Simulation summary

1. Rb3In2Bi3 (Cmcm): r2SCAN+rVV10 magnetization M 0.00 μ_B/atom
2. Li₂CdSnTe₄ (#82): r2SCAN magnetization M 0.00 μ_B/atom
3. MgGa2S4 (I-4): r2SCAN+rVV10 magnetization M 0.00 μ_B/atom
4. Fe3Ir4 (I4/mmm): r2SCAN magnetization M 0.00 μ_B/atom
5. ordered MgTe₀.₇₅Se₀.₂₅ (#115): r2SCAN magnetization M 0.00 μ_B/atom
6. CuGa₃As₂Te₂ (#115): HSE06 magnetization M 0.00 μ_B/atom
7. V₄CN (#12): r2SCAN magnetization M 0.00 μ_B/atom
8. Na₂ZnSi₃O₈ (#4): HSE06 magnetization M 0.00 μ_B/atom